## orthorhombic Cs2SnBrI3 [#71]
r2SCAN+D3(BJ) results
formation enthalpy: -1.53 eV/atom